DFT results

cubic BAs (space group F-43m), Co migration by the interstitial mechanism, path: the lowest for long-range travel, charge +1; HSE06 (remark: not checked against measurements); ΔP<sub>min</sub>, lowest principal value of the transition-state elastic dipole tensor less the orientational average of the ground-state one (P > 0 for expansion) -2.2 eV; intermediate principal component of the activation elastic dipole, saddle point minus orientation-averaged ground state (positive if it expands the crystal) 3.8 eV; maximum eigenvalue of the elastic dipole difference P<sub>saddle</sub> − ⟨P<sub>gs</sub>⟩, with ⟨ ⟩ the average over orientations (positive = expansive) 8.8 eV
θ-Al2O3 (space group C2/m), Pd migration by the interstitial mechanism, path: the lowest for long-range travel along one line, charge +2; r²SCAN (remark: a rival form or path lies close; not checked against measurements); ΔP<sub>min</sub>, lowest principal value of the transition-state elastic dipole tensor less the orientational average of the ground-state one (P > 0 for expansion) -10.1 eV; intermediate principal component of the activation elastic dipole, saddle point minus orientation-averaged ground state (positive if it expands the crystal) 8.0 eV; maximum eigenvalue of the elastic dipole difference P<sub>saddle</sub> − ⟨P<sub>gs</sub>⟩, with ⟨ ⟩ the average over orientations (positive = expansive) 14.1 eV
rhombohedral LaAlO<sub>3</sub>, Pd hopping between interstitial positions, path: the lowest for long-range travel, charge +2; r²SCAN (remark: rough, as the host's stress is far from linear; depends on the cell's size; not checked against measurements); ΔP<sub>min</sub>, lowest principal value of the transition-state elastic dipole tensor less the orientational average of the ground-state one (P > 0 for expansion) -9.8 eV; intermediate principal component of the activation elastic dipole, saddle point minus orientation-averaged ground state (positive if it expands the crystal) 3.0 eV; maximum eigenvalue of the elastic dipole difference P<sub>saddle</sub> − ⟨P<sub>gs</sub>⟩, with ⟨ ⟩ the average over orientations (positive = expansive) 24.1 eV
rutile SnO<sub>2</sub> (space group P4<sub>2</sub>/mnm, No. 136), Fe hopping between interstitial positions, path: the lowest for long-range travel along one line, charge +3; GGA-PBEsol (remark: the supercell may bias an open shell's anisotropy; not checked against measurements); ΔP<sub>min</sub>, lowest principal value of the transition-state elastic dipole tensor less the orientational average of the ground-state one (P > 0 for expansion) 2.2 eV; intermediate principal component of the activation elastic dipole, saddle point minus orientation-averaged ground state (positive if it expands the crystal) 2.2 eV; maximum eigenvalue of the elastic dipole difference P<sub>saddle</sub> − ⟨P<sub>gs</sub>⟩, with ⟨ ⟩ the average over orientations (positive = expansive) 2.4 eV
zircon-type HfSiO<sub>4</sub>, Zn hopping between interstitial positions, path: the lowest for long-range travel along one line, charge 0; r²SCAN (remark: not checked against measurements); ΔP<sub>min</sub>, lowest principal value of the transition-state elastic dipole tensor less the orientational average of the ground-state one (P > 0 for expansion) -14.7 eV; intermediate principal component of the activation elastic dipole, saddle point minus orientation-averaged ground state (positive if it expands the crystal) 1.5 eV; maximum eigenvalue of the elastic dipole difference P<sub>saddle</sub> − ⟨P<sub>gs</sub>⟩, with ⟨ ⟩ the average over orientations (positive = expansive) 1.8 eV
α-quartz GeO<sub>2</sub> (space group P3<sub>1</sub>21, No. 152), Zr hopping between interstitial positions, path: the lowest for long-range travel along one line, charge +4; HSE06 (remark: a rival form or path lies close; not checked against measurements); ΔP<sub>min</sub>, lowest principal value of the transition-state elastic dipole tensor less the orientational average of the ground-state one (P > 0 for expansion) -4.0 eV; intermediate principal component of the activation elastic dipole, saddle point minus orientation-averaged ground state (positive if it expands the crystal) 1.1 eV; maximum eigenvalue of the elastic dipole difference P<sub>saddle</sub> − ⟨P<sub>gs</sub>⟩, with ⟨ ⟩ the average over orientations (positive = expansive) 6.2 eV
rock-salt TaC, N hopping between interstitial positions, path: the lowest for long-range travel; r²SCAN (remark: not checked against measurements); ΔP<sub>min</sub>, lowest principal value of the transition-state elastic dipole tensor less the orientational average of the ground-state one (P > 0 for expansion) -5.9 eV; intermediate principal component of the activation elastic dipole, saddle point minus orientation-averaged ground state (positive if it expands the crystal) -0.2 eV; maximum eigenvalue of the elastic dipole difference P<sub>saddle</sub> − ⟨P<sub>gs</sub>⟩, with ⟨ ⟩ the average over orientations (positive = expansive) -0.2 eV
c-BN, Br hopping between interstitial positions, path: the lowest for long-range travel, charge -1; r²SCAN (remark: a rival form or path lies close; not checked against measurements); ΔP<sub>min</sub>, lowest principal value of the transition-state elastic dipole tensor less the orientational average of the ground-state one (P > 0 for expansion) -16.9 eV; intermediate principal component of the activation elastic dipole, saddle point minus orientation-averaged ground state (positive if it expands the crystal) -10.0 eV; maximum eigenvalue of the elastic dipole difference P<sub>saddle</sub> − ⟨P<sub>gs</sub>⟩, with ⟨ ⟩ the average over orientations (positive = expansive) 9.3 eV
Ta (space group Im-3m, No. 229), migration of the Nb<sub>Ta</sub>–V<sub>Ta</sub> pair, path: the lowest for long-range travel; GGA-PBEsol (remark: a rival form or path lies close; this method missed its lab check); ΔP<sub>min</sub>, lowest principal value of the transition-state elastic dipole tensor less the orientational average of the ground-state one (P > 0 for expansion) -3.9 eV; intermediate principal component of the activation elastic dipole, saddle point minus orientation-averaged ground state (positive if it expands the crystal) 2.6 eV; maximum eigenvalue of the elastic dipole difference P<sub>saddle</sub> − ⟨P<sub>gs</sub>⟩, with ⟨ ⟩ the average over orientations (positive = expansive) 3.3 eV
alpha-Ti (space group P63/mmc), Pt migration by the vacancy mechanism, path: the lowest for long-range travel within one plane, on Ti's site, paired with a vacancy of Ti; RPBE (remark: a rival form or path lies close; the same calculation in PBEsol missed its lab check); ΔP<sub>min</sub>, lowest principal value of the transition-state elastic dipole tensor less the orientational average of the ground-state one (P > 0 for expansion) -2.0 eV; intermediate principal component of the activation elastic dipole, saddle point minus orientation-averaged ground state (positive if it expands the crystal) 0.6 eV; maximum eigenvalue of the elastic dipole difference P<sub>saddle</sub> − ⟨P<sub>gs</sub>⟩, with ⟨ ⟩ the average over orientations (positive = expansive) 5.3 eV
anatase (TiO<sub>2</sub>), Ca hopping between interstitial positions, path: the lowest for long-range travel, charge +2; r²SCAN (remark: a rival form or path lies close; not checked against measurements); ΔP<sub>min</sub>, lowest principal value of the transition-state elastic dipole tensor less the orientational average of the ground-state one (P > 0 for expansion) -10.4 eV; intermediate principal component of the activation elastic dipole, saddle point minus orientation-averaged ground state (positive if it expands the crystal) 4.4 eV; maximum eigenvalue of the elastic dipole difference P<sub>saddle</sub> − ⟨P<sub>gs</sub>⟩, with ⟨ ⟩ the average over orientations (positive = expansive) 18.5 eV
face-centered cubic Pt, migration of the Zn<sub>Pt</sub>–V<sub>Pt</sub> pair, path: the lowest for long-range travel; GGA-PBEsol (remark: a rival form or path lies close; this method missed its lab check); ΔP<sub>min</sub>, lowest principal value of the transition-state elastic dipole tensor less the orientational average of the ground-state one (P > 0 for expansion) 0.5 eV; intermediate principal component of the activation elastic dipole, saddle point minus orientation-averaged ground state (positive if it expands the crystal) 3.5 eV; maximum eigenvalue of the elastic dipole difference P<sub>saddle</sub> − ⟨P<sub>gs</sub>⟩, with ⟨ ⟩ the average over orientations (positive = expansive) 12.1 eV